DFT results

According to HSE06 hybrid DFT, Ta replacing Nb in NbVO5 (No. 62) (1/4 substitution) has an energy of substitution of -0.80 eV.